Computed values

Formula  Space group  Functional  Ratio of the middle to the lowest plasma frequency
Ba3Pd2Bi2S  P63/mmc  r2SCAN  13.9